{"compound": "polar orthorhombic (Pca21) ZrO2 with In on 12.5% of the cation sites and Nb on 12.5% of the cation sites", "system": "stress-free, one quasi-random Zr24In4Nb4O64 cell, single domain, axis 1 the long one and 3 along the polarization as counted from fluorite", "method": "PBEsol", "remark": "not checked against measurements", "piezoelectric charge constant d33 [pm/V]": -2.7, "piezoelectric charge constant d31 [pm/V]": -7.1, "piezoelectric charge constant d32 [pm/V]": -2.4, "piezoelectric charge constant d15 [pm/V]": -5.4, "piezoelectric charge constant d24 [pm/V]": 10.2, "d33,f (clamped film, along c) [pm/V]": -5.34}
{"compound": "thermal ALD of ruthenium films on Ru(0001) from Ru3(CO)12, with CH3CH(CH3)OH as the second reactant", "system": "doses: 10 Pa for 2 s then 100 Pa for 10 s, with 5 s purges", "method": "a mean-field microkinetic model on optB88-vdW//rev-vdW-DF2 (worse than guessing on published processes)", "remark": "this model missed its lab check; the model has no sink for the precursor's carbon, so any that stays limits growth; unlimited, CVD-like growth from an endless supply of gas, with solid C favoured", "net Ru loading per cycle at T = 100 °C [atoms/nm²]": 2.1, "net Ru loading per cycle at T = 200 °C [atoms/nm²]": 1900, "net Ru loading per cycle at T = 300 °C [atoms/nm²]": 220000, "net Ru loading per cycle at T = 400 °C [atoms/nm²]": 140000}
{"compound": "InGaZnO4 in the amorphous phase", "system": "O atom (bonded to 2 In and 1 Zn; 2.78 Å from the defect) at interstitial H (charge -1; as H on metal; nearest metals Ga at 1.6 Å, Zn at 1.7 Å, In at 2.9 Å, Zn at 3.0 Å and Zn at 3.5 Å)", "method": "LAK on r2SCAN geometries", "remark": "such values missed their lab check; a learned potential made the glass; usually not the lowest form at this charge; includes a lasting rearrangement of the glass", "electric quadrupole coupling constant C_Q of the O-17 nucleus [MHz]": 5.10}
{"compound": "amorphous In-Zn mixed oxide with a molar In-to-Zn ratio of 1:3", "system": "In atom (bonded to 5 O; to 6 O without the defect; 2.57 Å from the defect) at an O vacancy (charge +2; the missing O was bonded to 4 In; nearest metals In at 2.2 Å, In at 2.5 Å, In at 2.6 Å, In at 2.6 Å and Zn at 2.9 Å)", "method": "r²SCAN", "remark": "not checked against measurements; a learned potential made the glass; without the cell's charged background, about 0.2 eV higher per unit of positive charge; with the core hole its sign may differ", "initial-state contribution to the In 1s binding energy shift from the average over In atoms in the defect-free film [eV]": -0.04, "initial-state contribution to the In 1s binding energy shift, referenced to the same atom with no defect present [eV]": 0.35}
{"compound": "gaseous IrH(Me-amd)(NH2)(CO)", "system": "Me-amd: N,N'-dimethylacetamidinate", "method": "ωB97X-D3(BJ)", "μ_tot [D]": 3.61}
{"compound": "one Rh adatom on free-standing monolayer 1H-MoS2 with two S vacancies, one per face at the closest possible separation, under 6% biaxial tensile strain", "method": "HSE06+rVV10 on r2SCAN+rVV10 geometries", "remark": "not checked against measurements; assumes that the spin changes freely; leaving the opening costs more", "penetration barrier through the sheet from the landing site [eV]": 0.38}
{"compound": "O-doped Σ5 (210)[001] symmetric tilt grain boundary in fcc Ir", "system": "interstitial, 1.21 solute atoms per nm²", "method": "LAK + Landauer transport", "remark": "the same calculation in r2SCAN missed its lab check on pure metals' clean boundaries; may not be converged", "impurity-induced excess boundary resistance (resistance × area) [fΩ m²]": 0.078, "Sharvin-corrected specific resistance [fΩ m²]": 0.565, "R̄ [%]": 53.3, "Landauer G/A [×10¹⁵ S/m²]": 0.9433}
{"compound": "InP", "space_group": "F-43m", "system": "interstitial H at the antiphase boundary on (110), after sliding sideways from the ideal structure, charge +1", "method": "r²SCAN", "Bader charge of H at the lowest-energy site in the fault [e]": -0.44, "d_min(H–X) at the minimum-energy site in the fault, X = any neighbouring atom [Å]": 1.829, "hydrogen Bader net charge away from the fault (bulk-like site) [e]": -0.54, "H nearest-neighbour distance far from the fault plane [Å]": 1.428}